[rev-vdW-DF2] amorphous SiO2 surface model (OH coverage = 4.1 nm⁻²), band of the rock of CH2 bonded to two C (mixed with the rock of CH2 bonded to C and N; the higher in wavenumber of 2 such; 2 modes per cell) at the reacting site after the step O-H* + SiMe3(NC4H8) → O-SiMe2(NC4H8)* + CH4, 1.5 nm² cell (remark: such values missed their lab check in r2SCAN+rVV10; one small patch, and a learned potential made the glass; the product may have lower forms): intensity-weighted average harmonic wavenumber = 832 cm⁻¹
[PBEsol] bare Ru(0001) surface, band of the C-C stretch of CH bonded to two C and Ru (mixed with the bend of CH bonded to two C and Ru; the 2nd highest in wavenumber of 4 such; one mode per cell) at the reacting site after the step C5H5* → C5H4* + H* (earlier: Cp is adsorbed alone), 1.0 nm² cell (remark: such values missed their lab check in r2SCAN+rVV10; the product may have lower forms): harmonic frequency ω = 1061 cm⁻¹
[rev-vdW-DF2] otherwise H-covered Si(111), band of the symmetric Si-H stretch of SiH3 bonded to Si (one mode per cell) at the reacting site after the step Si2H6(g) → Si2H5* + H* (at two neighbouring top atoms (bare Si and bare Si)), 1.2 nm² cell (remark: the product may have lower forms): harmonic frequency ω = 2134 cm⁻¹
[rev-vdW-DF2] β-Si3N4(0001) with surface densities of 6.0 nm⁻² for NH2 and 6.0 nm⁻² for NH, band of the N-H stretch of hydrogen-bonded NH bonded to Mo and Si (one mode per cell) at the reacting site after the step N-H* + Mo(NtBu)2(NMe2)2 → N-Mo(NtBu)2(NMe2)* + HNMe2, 1.5 nm² cell (remark: such values missed their lab check in r2SCAN+rVV10; the product may have lower forms): harmonic frequency ω = 3217 cm⁻¹
[r2SCAN] gallium nitride (GaN), B–Sc complex (B_Ga–Sc_Ga), charge 0, Cs symmetry, local vibrational mode: the highest of 6: harmonic frequency ω = 789 cm⁻¹, harmonic LVM frequency for ¹⁰B instead of ¹¹B at the defect B site = 809 cm⁻¹
[PBEsol] hydroxylated monoclinic HfO2(-111) with terminal and bridging OH densities of 2.3 and 2.3 nm⁻² respectively, band of the torsion of OH bonded to Hf (mixed with the motion of the slab's own bonds; one mode per cell) at the reacting site before the step O-H* + SiH3(NSi2H6) → O-SiH3* + disilazane, 1.3 nm² cell (remark: such values missed their lab check in r2SCAN+rVV10; less sure, as it couples to atoms that were held): harmonic frequency ω = 553 cm⁻¹
[PBEsol] bare Mo(110) surface, band of the C-H stretch of CH3 bonded to Mo and Si (the lower in wavenumber of 2 such; 2 modes per cell) at the reacting site after the step SiMe3(NMe2) → SiMe3* + NMe2*, 1.1 nm² cell (remark: such values missed their lab check in r2SCAN+rVV10; the product may have lower forms): intensity-weighted average harmonic wavenumber = 2420 cm⁻¹